| Formula | Space group | System | Theory | γ_surf [J/m2] |
|---|---|---|---|---|
| trigonal ScW₂Re₂C₄ | P3m1 | (101̄0) face | r2SCAN | 3.15 |